First-principles data

GaGeO3 (P-31m) | HSE06 | HSE06 Raman shift of the most intense line above 50 cm⁻¹: 468 1/cm | HSE06-calculated scattering efficiency S of the strongest Raman band above 50 cm⁻¹: 86.6 10⁻⁹ per cm and steradian | total Raman dS/dΩ (HSE06, non-LO modes with ω > 50 cm⁻¹): 278.0 10⁻⁹ per cm and steradian | integrated intensity of the strongest Raman mode normalized to the total spectral area, calculated with HSE06: 31 % | HSE06 maximum zone-center phonon frequency without the non-analytical term correction: 811 1/cm
Y2Tc2C3 (C2/m) | r²SCAN with the coupling to phonons | linear specific heat coefficient γel (r2SCAN, incl. any SOC correction): 8.76 mJ/(mol K²)
AsTeS2 (P1) | r²SCAN+D4 (remark: without LO-TO splitting) | maximum zone-center phonon frequency (no LO-TO splitting): 375 1/cm
TaNbW (Fmm2) | r2SCAN | atomic volume: 17.2 Å³ per atom
ScZr2N3 (I4/mmm) | r2SCAN | atomic volume: 11.8 Å³ per atom
LiNiSn2 (Fm-3m) | r2SCAN | theoretical density: 7.24 g/cc | formation energy with respect to competing phases: 186 meV per atom | energy of cohesion: 3.24 eV atom⁻¹ | total density of states (TDOS) at EF: 0.44 per eV per atom
Th3P4-type hafnium(IV) nitride | r2SCAN | magnetic moment: 0.00 μ_B/atom
Ca2YbO3 (P-3m1), temperature: 300, mass of: Yb, mass: 40.1 | Boltzmann equation in the hybrid HSE06, with Yb's mass set to 40.1 | orientationally averaged κph at T = 300 K from the BTE with HSE06 force constants and an artificial mass for one element: 18.26 W/(m K) | lattice thermal conductivity along the most conductive direction at 300 K from the Boltzmann transport equation (HSE06, atomic mass of one element changed): 18.39 W/(m K) | lowest directional κL at 300 K from the HSE06 phonon Boltzmann transport equation with one element's mass modified: 18.19 W/(m K) | ratio of maximum to minimum directional lattice thermal conductivity at 300 K from the Boltzmann transport equation with HSE06 and a modified atomic mass for one element: 1.01 | average isotopically pure lattice thermal conductivity at 300 K (BTE, HSE06, atomic mass of one element changed): 18.67 W/(m K) | mean relative phonon linewidth at 300 K (BTE, HSE06, one element's mass changed): 1.79 %
Sr4LaTe5 (I4/m) | r²SCAN+rVV10 | calculated bandgap energy: 0.00 eV
ternary skutterudite Ge3Ir2Se3 (R-3), (10-14) surface | r²SCAN+rVV10 | surface energy per unit area: 1.39 J/m²
GaAlSb2 (R3m), temperature: 300, mass of: Sb, mass: 74.9 | Boltzmann equation in r²SCAN, with Sb's mass set to 74.9 | average lattice thermal conductivity at 300 K (BTE, r2SCAN) with the atomic mass of one element changed: 31.82 W/(m K) | phonon thermal conductivity κph in the highest-κ direction at 300 K, from the Boltzmann equation with r2SCAN and a modified mass for one element: 33.86 W/(m K) | minimum over directions of the lattice thermal conductivity κl at 300 K from r2SCAN Boltzmann transport with mass substitution on one element: 27.74 W/(m K) | lattice thermal conductivity anisotropy κ_max/κ_min at 300 K with one element's mass changed (BTE, r2SCAN): 1.22 | isotopically pure average lattice thermal conductivity at 300 K (r2SCAN, BTE, one element's mass changed): 32.52 W/(m K) | mean relative phonon linewidth at 300 K (BTE, r2SCAN, one element's mass changed): 0.42 %
CaAg2Ge2 (I4/mmm) | G0W0 from r²SCAN | inelastic lifetime τ of 2 eV electrons in the G0W0 approximation: 13.3 fs | electron inelastic mean free path λ at 2 eV in the G0W0 approximation: 9.4 nm | electron inelastic mean free path λ at 5 eV in the G0W0 approximation: 1.49 nm | G0W0 hole lifetime at 2 eV: 5.4 fs | G0W0 hole inelastic mean free path at 2 eV: 3.7 nm
AgHg2AlTe4 (I-42m), (001) facet | r²SCAN+rVV10 | ionisation energy: 5.34 eV
orthorhombic CaNbO3 | r2SCAN | shear modulus μ: 83 GPa | Young's modulus of elasticity: 215 GPa
NaInCl3 (P-31m) | HSE06 | calculated minimum direct band gap: 3.99 eV | calculated fundamental gap including spin–orbit effects: 3.99 eV
Lu2Mo4O15 (P2_1/c) | r2SCAN | calculated minimum direct band gap: 3.78 eV